Simulation summary

clean Pt(111), reaction [C5H4N]* + MoO2Cl2 → Cl* + [C5H4N]MoO2Cl* at a full inhibitor layer of pyridine (bound by pyridine → C5H4N* + ½ H2; 4.2 per nm²), in-plane cell area 1.67 nm² | optB88-vdW//r2SCAN+rVV10 (remark: not checked against measurements; an unconfirmed saddle; the adsorbed precursor is ionized, so this holds only at about one per cell) | barrier height measured from the adsorbed state: 1.97 eV
clean Cu(111), reaction Ir(MeCp)(chd) → C12H14Ir* + H* (by C-H scission; Ir(MeCp)(chd) = (1,3-cyclohexadiene)(methylcyclopentadienyl)iridium) at a full inhibitor layer of aniline (bound by aniline → C6H6N* + ½ H2; 5.4 per nm²), in-plane cell area 1.48 nm² | rev-vdW-DF2//r2SCAN+rVV10 (remark: not checked against measurements; a surface atom is drawn up, over an unknown barrier; from a constrained structure, not a true saddle) | apparent activation energy relative to the separated reactants: 2.46 eV | barrier height measured from the adsorbed state: 2.91 eV | transition-state destabilization by the inhibitor (positive if raised), inhibited minus uninhibited surface at their respective best sites: 1.98 eV
clean W(110), H2 adsorbed on a full inhibitor layer of octylphosphonic acid (bound by OctPO3H2 → PC8H18O3* + ½ H2; 5.4 per nm²), in-plane cell area 1.48 nm² | r2SCAN+rVV10 | change in surface dipole moment per simulation cell upon adsorption (positive when its positive end faces outward): 0.00 e Å | work function change upon adsorption: 0.00 eV | vibrational zero-point term in the adsorption energy: 0.16 eV | ΔS_ads^harm at 250 °C, 1 bar: -125 J/(mol K)
β-Si3N4(0001) with 6.0 OH and 6.0 NH per nm², carrying the product of O-H* + Mo(NtBu)2(NMe2)2 → O-Mo(NtBu)2(NMe2)* + HNMe2, H2 adsorbed, 1.50 nm² cell | transition-state theory on optB88-vdW//r2SCAN+rVV10 (remark: not checked against measurements; the precursor's own reaction is doubtful; the slab has a lower form) | log10 k_des (k_des in s⁻¹) for desorption of the intact molecule at 150 °C: 12.6 | log10 k_des (k_des in s⁻¹) for desorption of the intact molecule at 250 °C: 12.7 | log10 k_des (k_des in s⁻¹) for desorption of the intact molecule at 350 °C: 12.7 | log10 k_des (k_des in s⁻¹) for desorption of the intact molecule at 450 °C: 12.7
TiN(111) + 1 ML O (next-layer N sites) + 1/3 ML H (on O), reaction Ru(cymene)(chd) → Ru(cymene)* + chd (with further changes of bonds; Ru(cymene)(chd) = (1,3-cyclohexadiene)(p-cymene)ruthenium), 0.93 nm² supercell, gas pressure 10 Pa | transition-state theory on rev-vdW-DF2//r2SCAN+rVV10 (remark: this method missed its lab check on sticking probabilities; crowded by its periodic images; other bonds change too; with estimated vibrations) | Arrhenius Ea of the reaction from the adsorbed state at 250 °C: 1.89 eV | log10 of the forward rate constant from the adsorbed state (s⁻¹) at 250 °C: -4.2 | base-10 logarithm of the reverse rate coefficient in s⁻¹ at 250 °C: 7.8 | base-10 logarithm of the reactive sticking coefficient, 250 °C: -12.4
hydroxylated (0001) surface of wurtzite ZnO with 5.6 bridging OH groups per nm², tetrakis(dimethylamido)hafnium adsorbed on a full inhibitor layer of aniline (bound by aniline + OH* → C6H6N* + H2O; 4.9 per nm²), in-plane cell area 1.44 nm² | transition-state theory on optB88-vdW//r2SCAN+rVV10 (remark: not checked against measurements; the polar slab has an unscreened field; with estimated vibrations) | log10 k_des (k_des in s⁻¹) for desorption of the intact molecule at 150 °C: 10.0 | log10 k_des (k_des in s⁻¹) for desorption of the intact molecule at 250 °C: 11.8 | log10 k_des (k_des in s⁻¹) for desorption of the intact molecule at 350 °C: 12.9
clean Mo(110), MoO2Cl2 adsorbed on a full inhibitor layer of 1-octanethiol (bound by OctSH → C8H17S* + ½ H2; 5.9 per nm²), less one molecule per cell,, in-plane cell area 1.54 nm² | rev-vdW-DF2//r2SCAN+rVV10 (remark: not checked against measurements; it binds more strongly between the inhibitors; the adsorbed precursor has a lower state, perhaps behind a barrier; the reference layer relaxed to a lower form) | E_ads of the molecule (negative = bound): -0.61 eV
H/Si(110) (1 H on each first-layer Si), tricarbonyl(trimethylenemethane)ruthenium adsorbed, in-plane cell area 1.25 nm² | HSE06-D3(BJ)//r2SCAN+rVV10 (remark: not checked against measurements) | E_ads of the molecule (negative = bound): -0.45 eV
a-HfO2 with an OH site density of 6.7 sites/nm², reaction O-[C6H15Si]* + HfCl4 → O-HfCl3* + [C6H15Si]Cl at a full inhibitor layer of butyl(dimethylamino)dimethylsilane (bound by SiMe2(nBu)(NMe2) + H* → SiC6H15* + C2H7N; 2.5 per nm²), 1.19 nm² supercell, gas pressure 10 Pa | transition-state theory on HSE06-D3(BJ)//r2SCAN+rVV10 (remark: not checked against measurements; one patch of a glass that a learned potential made; with estimated vibrations) | log10 of the net rate per site in s⁻¹ at 150 °C, for this reaction in the absence of competing ones: -19.2 | log10 of the net rate per site in s⁻¹ at 250 °C, for this reaction in the absence of competing ones: -16.0 | log10 of the net rate per site in s⁻¹ at 350 °C, for this reaction in the absence of competing ones: -13.7
wurtzite CoO(0001) with 5.7 bridging OH per nm² (a model of cobalt's native oxide), carrying the product of Ru(dmbd)(CO)3 → Ru(dmbd)(CO)2* + CO, H2 adsorbed, in-plane cell area 1.40 nm² | transition-state theory on r2SCAN+rVV10 (remark: not checked against measurements) | molecular desorption activation energy from the local Arrhenius slope at 250 °C: 0.03 eV | log10 of the attempt frequency for molecular desorption in s⁻¹ at 250 °C: 13.1 | log10 k_des (k_des in s⁻¹) for desorption of the intact molecule at 150 °C: 12.8 | log10 k_des (k_des in s⁻¹) for desorption of the intact molecule at 250 °C: 12.8 | log10 k_des (k_des in s⁻¹) for desorption of the intact molecule at 350 °C: 12.9 | log10 k_des (k_des in s⁻¹) for desorption of the intact molecule at 450 °C: 12.9
hydroxylated rutile SnO2(110), with 4.7 terminal OH and 4.7 bridging OH per nm², reaction O-[C3H9Si]* + HfCl4 → O-HfCl3* + [C3H9Si]Cl at a full inhibitor layer of (dimethylamino)trimethylsilane (bound by SiMe3(NMe2) + H* → SiC3H9* + C2H7N; 2.3 per nm²), 1.29 nm² cell, gas at 10 Pa | transition-state theory on optB88-vdW//r2SCAN+rVV10 (remark: not checked against measurements; from a constrained structure, not a true saddle; sensitive to the slab's thickness; the top may be a constrained point on the way into the layer; with estimated vibrations) | log10 of the net rate per site in s⁻¹ at 150 °C, for this reaction in the absence of competing ones: -12.8 | log10 of the net rate per site in s⁻¹ at 250 °C, for this reaction in the absence of competing ones: -10.6 | log10 of the net rate per site in s⁻¹ at 350 °C, for this reaction in the absence of competing ones: -9.0
clean Co(0001), reaction C5H7O2* + H2O → Hacac + OH* at a full inhibitor layer of acetylacetone (enol) (bound by Hacac → C5H7O2* + ½ H2; 2.7 per nm²), in-plane cell area 1.47 nm² | optB88-vdW//r2SCAN+rVV10 (remark: r2SCAN+rVV10 missed its lab check on layers' densities and losses) | reaction energy to the adsorbed products, relative to the separated reactants: 0.34 eV | reaction energy including product desorption, relative to the separated reactants: 0.78 eV | desorption energy of the gaseous by-product: 0.44 eV